First-principles data

## HfZrSi2O8 (I-4m2), neutral Hf-on-Si antisite (site 1 of 2), 36-atom cell
HSE06@PBE results
calculated widest gap near the Fermi level: 6.891 eV
calculated gap between filled and empty levels: 6.891 eV

## TaVC$_2$ (P4/mmm, tetragonal)
PBE results
lattice constant a: 3.079 Å
lattice constant c: 4.330 Å
density: 10.35 g/cm³
mean distance to the nearest neighbour: 2.165 Å
shortest distance between two atoms: 2.165 Å

## Cd2ZnS2Se (I-4m2), (100) surface, 6.1 Å film
PBE0@PBE results
electron affinity: 3.39 eV

## ordered Ba$_{0.5}$Sr$_{0.5}$TiO$_3$ (R3m, rhombohedral), neutral vacancy on the O sublattice (5-fold site), relative to the pure elements, supercell of 40 atoms
r2SCAN results
formation energy: 5.77 eV